Computed values

Within DFT-PBEsol, Ge-doped tetragonal Hf<sub>0.5</sub>Zr<sub>0.5</sub>O<sub>2</sub> (P42/nmc) with 6.25% of the cation sites substituted (epitaxially strained to the (111) plane of the polar phase at 0% biaxial strain, in its own lowest-energy orientation, single Hf<sub>15</sub>Zr<sub>15</sub>Ge<sub>2</sub>O<sub>64</sub> SQS) (remark: not checked against measurements) is found to have a minimum pseudocubic lattice parameter of 5.038 Å, a pseudocubic lattice parameter b<sub>pc</sub>, with a<sub>pc</sub> ≤ b<sub>pc</sub> ≤ c<sub>pc</sub> of 5.058 Å and a longest pseudocubic lattice constant of 5.192 Å.